First-principles data

## the gas-phase ligand exchange WOF4 + SiH2Cl2 → WOClF3 + SiH2ClF
ωB97X-D3(BJ) results
activation entropy at 298 K and 1 bar relative to the separated reactants on the singlet surface: -168.5 J/(mol K)
zero-point energy correction to the activation enthalpy from separated reactants (singlet pathway): 3.3 kJ/mol

## homogeneous gas-phase silylation step TiBr4 + SiH2Cl2 → Ti(SiHCl2)Br3 + HBr
ωB97X-D3(BJ) results
activation entropy at 298 K and 1 bar relative to the separated reactants on the singlet surface: -148.1 J/(mol K)
zero-point energy correction to the activation enthalpy from separated reactants (singlet pathway): -6.1 kJ/mol

## gas-phase reaction Si(OCH3)3(CH2CH2CH3) + SiF(OH)(OSiH3)2 → Si(OCH3)2(CH2CH2CH3)(OSiF(OSiH3)2) + CH3OH, second reactant: a molecular model of a silanol beside a fluoride; surface modeled: silica
ωB97X-D3(BJ) results
activation entropy at 298 K and 1 bar relative to the separated reactants on the singlet surface: -262.7 J/(mol K)
zero-point energy correction to the activation enthalpy from separated reactants (singlet pathway): 3.8 kJ/mol

## the gas-phase reaction Ti(N(CH3)2)4 + cyclo[CH2SiH2CH2SiH2] → Ti(CH2SiH2CH2SiH2N(CH3)2)(N(CH3)2)3, second reactant: a molecular model of a carbosilane ring of two Si; surface modeled: a low-k organosilicate
ωB97X-D3(BJ) results
remark: another of the model's groups binds in the highest saddle, which may lie too low
activation entropy at 298 K and 1 bar relative to the separated reactants on the singlet surface: -234.9 J/(mol K)
zero-point energy correction to the activation enthalpy from separated reactants (singlet pathway): 15.7 kJ/mol

## gas-phase reaction SiCl(CH3)3 + cyclo[CH2SiH2CH2SiH2] → Si(CH3)3(CH2SiH2CH2SiH2Cl), second reactant: a molecular model of a carbosilane ring of two Si; surface modeled: a low-k organosilicate
ωB97X-D3(BJ) results
remark: another of the model's groups binds in the highest saddle, which may lie too low
activation entropy at 298 K and 1 bar relative to the separated reactants on the singlet surface: -185.9 J/(mol K)
zero-point energy correction to the activation enthalpy from separated reactants (singlet pathway): 9.8 kJ/mol

## gas-phase protolysis WH2Cp2 + HI → WH2CpI + CpH
ωB97X-D3(BJ) results
activation entropy at 298 K and 1 bar relative to the separated reactants on the singlet surface: -139.8 J/(mol K)
zero-point energy correction to the activation enthalpy from separated reactants (singlet pathway): 15.5 kJ/mol

## oxidative addition RhCl(CO)(g) + CH3OH(g) → RhH(CH3O)Cl(CO)(g)
ωB97X-D3(BJ) results
standard entropy of activation at 298 K (p° = 1 bar) on the triplet surface with respect to infinitely separated reactants: -132.4 J/(mol K)
ZPE correction to ΔH‡ (triplet surface, relative to separated reactants): -11.6 kJ/mol

## gas-phase reaction HfCpCl3 + B(OH)(OSiH3)2 → Hf(OB(OSiH3)2)CpCl2 + HCl, second reactant: a molecular model of boron's hydroxyl; surface modeled: silica
ωB97X-D3(BJ) results
activation entropy at 298 K and 1 bar relative to the separated reactants on the singlet surface: -194.6 J/(mol K)
zero-point energy correction to the activation enthalpy from separated reactants (singlet pathway): -11.2 kJ/mol

## the gas-phase protolysis SiH2Cl2 + H2O2 → SiH2ClOOH + HCl
ωB97X-D3(BJ) results
activation entropy at 298 K and 1 bar relative to the separated reactants on the singlet surface: -162.2 J/(mol K)
zero-point energy correction to the activation enthalpy from separated reactants (singlet pathway): -3.8 kJ/mol

## protolytic elimination of HCl from Al(CH3)2Cl + HI to form Al(CH3)2I in the gas phase
ωB97X-D3(BJ) results
activation entropy at 298 K and 1 bar relative to the separated reactants on the singlet surface: -151.5 J/(mol K)
zero-point energy correction to the activation enthalpy from separated reactants (singlet pathway): -0.7 kJ/mol

## oxidative addition Ru(CO)3(g) + N2H4(g) → Ru(NH2)2(CO)3(g)
ωB97X-D3(BJ) results
remark: spin-contaminated
activation entropy at 298 K and 1 bar relative to the separated reactants on the singlet surface: -179.7 J/(mol K)
zero-point energy correction to the activation enthalpy from separated reactants (singlet pathway): -2.5 kJ/mol

## homogeneous gas-phase silylation step NiCl2 + SiH4 → Ni(SiH3)Cl + HCl
ωB97X-D3(BJ) results
standard entropy of activation at 298 K (p° = 1 bar) on the triplet surface with respect to infinitely separated reactants: -107.0 J/(mol K)
ZPE correction to ΔH‡ (triplet surface, relative to separated reactants): -5.4 kJ/mol

## the gas-phase ligand exchange SiH2Cl2 + Zn(C2H5)2 → SiH2ClCH2CH3 + Zn(C2H5)Cl
ωB97X-D3(BJ) results
activation entropy at 298 K and 1 bar relative to the separated reactants on the singlet surface: -181.5 J/(mol K)
zero-point energy correction to the activation enthalpy from separated reactants (singlet pathway): 4.1 kJ/mol

## gas-phase abstraction WH2Cp2 + CH3 → WHCp2 + CH4
ωB97X-D3(BJ) results
activation entropy at 298 K and 1 bar relative to the separated reactants on the doublet surface: -115.3 J/(mol K)
ΔZPVE from the separated reactants to the doublet TS: 3.0 kJ/mol

## protolytic cleavage of a ligand from MoCl5 by (CH3)3CNH2 yielding Mo((CH3)3CNH)Cl4 and HCl in the gas phase
ωB97X-D3(BJ) results
activation entropy at 298 K and 1 bar relative to the separated reactants on the doublet surface: -185.4 J/(mol K)
ΔZPVE from the separated reactants to the doublet TS: -10.4 kJ/mol

## protolytic cleavage of a ligand from IrF6 by CH3CH(CH3)OH yielding Ir(CH3CH(CH3)O)F5 and HF in the gas phase
ωB97X-D3(BJ) results
activation entropy at 298 K and 1 bar (from separated reactants, quartet path): -135.7 J/(mol K)
zero-point contribution to the activation enthalpy (from separated reactants, quartet path): -7.8 kJ/mol

## gas-phase abstraction pathway from SiH3I + H to SiH3 + HI
ωB97X-D3(BJ) results
activation entropy at 298 K and 1 bar relative to the separated reactants on the doublet surface: -69.2 J/(mol K)
ΔZPVE from the separated reactants to the doublet TS: 2.1 kJ/mol

## gas-phase reaction HfCp2Cl2 + Si(OH)(NH2)3 → Hf(OSi(NH2)3)Cp2Cl + HCl, second reactant: a molecular model of a silanol on nitride; surface modeled: silicon nitride
ωB97X-D3(BJ) results
activation entropy at 298 K and 1 bar relative to the separated reactants on the singlet surface: -196.7 J/(mol K)
zero-point energy correction to the activation enthalpy from separated reactants (singlet pathway): -2.6 kJ/mol

## abstraction reaction SiH2Cl2 + CF3 → SiHCl2 + CHF3 in the gas phase
ωB97X-D3(BJ) results
activation entropy at 298 K and 1 bar relative to the separated reactants on the doublet surface: -129.7 J/(mol K)
ΔZPVE from the separated reactants to the doublet TS: -7.5 kJ/mol

## protolytic elimination of HCl from TaCl5 + HI to form TaCl4I in the gas phase
ωB97X-D3(BJ) results
activation entropy at 298 K and 1 bar relative to the separated reactants on the singlet surface: -142.6 J/(mol K)
zero-point energy correction to the activation enthalpy from separated reactants (singlet pathway): -2.6 kJ/mol

## gas-phase ligand exchange between MoOCl4 and SiH3N(CH3)2 to form MoO(N(CH3)2)Cl3 and SiH3Cl
ωB97X-D3(BJ) results
activation entropy at 298 K and 1 bar relative to the separated reactants on the singlet surface: -211.9 J/(mol K)
zero-point energy correction to the activation enthalpy from separated reactants (singlet pathway): 10.7 kJ/mol

## gas-phase silylation Ru(EtCp)(dmpd) + SiH4 → Ru(SiH3)(dmpd) + EtCpH, EtCpH: 1-ethylcyclopentadiene, dmpd: 2,4-dimethylpentadienyl
ωB97X-D3(BJ) results
activation entropy at 298 K and 1 bar relative to the separated reactants on the singlet surface: -150.6 J/(mol K)
zero-point energy correction to the activation enthalpy from separated reactants (singlet pathway): 1.6 kJ/mol

## abstraction reaction HfF4 + CH3 → HfF3 + CH3F in the gas phase
ωB97X-D3(BJ) results
activation entropy at 298 K and 1 bar relative to the separated reactants on the doublet surface: -103.4 J/(mol K)
ΔZPVE from the separated reactants to the doublet TS: 13.4 kJ/mol

## gas-phase protolysis Si(CH3)3(N(CH3)2) + N2H4 → Si(CH3)2(N(CH3)2)(NHNH2) + CH4
ωB97X-D3(BJ) results
activation entropy at 298 K and 1 bar relative to the separated reactants on the singlet surface: -185.8 J/(mol K)
zero-point energy correction to the activation enthalpy from separated reactants (singlet pathway): -2.7 kJ/mol

## bimolecular gas-phase addition step SiH2Cl2 + WOCl4 → W(SiH2ClO)Cl5
ωB97X-D3(BJ) results
activation entropy at 298 K and 1 bar relative to the separated reactants on the singlet surface: -179.0 J/(mol K)
zero-point energy correction to the activation enthalpy from separated reactants (singlet pathway): 3.6 kJ/mol

## gas-phase oxygen transfer Rh(acac) + N2O → RhO(acac) + N2, acac: acetylacetonate
ωB97X-D3(BJ) results
remark: a ground state's spin is unsure
standard entropy of activation at 298 K (p° = 1 bar) on the triplet surface with respect to infinitely separated reactants: -156.2 J/(mol K)
ZPE correction to ΔH‡ (triplet surface, relative to separated reactants): 0.9 kJ/mol

## gas-phase abstraction pathway from Al(CH3)2Cl + Cl to Al(CH2)(CH3)Cl + HCl
ωB97X-D3(BJ) results
activation entropy at 298 K and 1 bar relative to the separated reactants on the doublet surface: -120.7 J/(mol K)
ΔZPVE from the separated reactants to the doublet TS: -13.4 kJ/mol

## oxidative addition Ru(CO)4(g) + CH3CH2I(g) → Ru(C2H5)I(CO)4(g)
ωB97X-D3(BJ) results
activation entropy at 298 K and 1 bar relative to the separated reactants on the singlet surface: -177.5 J/(mol K)
zero-point energy correction to the activation enthalpy from separated reactants (singlet pathway): 0.7 kJ/mol

## exchange reaction NbF5(g) + SiCl4(g) → NbClF4(g) + SiCl3F(g)
ωB97X-D3(BJ) results
activation entropy at 298 K and 1 bar relative to the separated reactants on the singlet surface: -163.0 J/(mol K)
zero-point energy correction to the activation enthalpy from separated reactants (singlet pathway): 2.4 kJ/mol

## the gas-phase ligand exchange Ru(C2H5)Cp(CO)2 + AlCl3 → RuCpCl(CO)2 + Al(C2H5)Cl2
ωB97X-D3(BJ) results
activation entropy at 298 K and 1 bar relative to the separated reactants on the singlet surface: -177.3 J/(mol K)
zero-point energy correction to the activation enthalpy from separated reactants (singlet pathway): -2.9 kJ/mol

## abstraction reaction SiH(CH3)3 + OH → Si(CH3)3 + H2O in the gas phase
ωB97X-D3(BJ) results
activation entropy at 298 K and 1 bar relative to the separated reactants on the doublet surface: -100.2 J/(mol K)
ΔZPVE from the separated reactants to the doublet TS: 2.3 kJ/mol

## gas-phase oxygen atom transfer (OAT) reaction of RuO4 with CO forming RuO3 and CO2
ωB97X-D3(BJ) results
remark: spin-contaminated
activation entropy at 298 K and 1 bar relative to the separated reactants on the singlet surface: -118.4 J/(mol K)
zero-point energy correction to the activation enthalpy from separated reactants (singlet pathway): -0.5 kJ/mol